Computed values

Crystal; Symmetry; System; Functional; Remark; Result
CaNiCN; P4/nmm; -; PBEsol+DMFT; -; "largest screened d-shell local moment in the paramagnetic phase 0.016 Bohr magnetons; max. instantaneous d moment 0.829 Bohr magnetons"
Sc4AgCu2Ga; R-3m; -; r2SCAN+D3(BJ); -; enthalpy of formation -0.4 eV/atom
CoNi₂Sn₄; R-3m, rhombohedral; Fe_Ni defect, 1 in 8; SOGGA; -; "electronic density of states near the Fermi level (within about 0.4 eV) 0.608 states/eV per atom; DOS spin polarization near E_F -4.58 %; largest single-site spin moment (m_max) 1.641 Bohr magnetons"
RuOsTe4; P2/m; -; HSE; -; theoretical direct gap E_g,dir 1.563 eV
Mo2C; P-31m; Si substituting for C (site 1 of 2), 1 in 9; r²SCAN; -; ΔE_sub 2.7 eV
PbGe2Br6; C2/m; sheet, 2 layers; rVV10; -; electron affinity (EA) 4.5 eV
(100) BaGa₂IrPt surface; P4/nmm, tetragonal; 6.6 Å film; GGA-PBEsol; -; workfunction 3.6 eV
(110) NbRu₃Ta₂ surface; P4/mmm, tetragonal; 8.6 Å film; GGA-PBEsol; doubtful; electronic density of states near the Fermi level (within about 0.2 eV) 0.617 states/eV per atom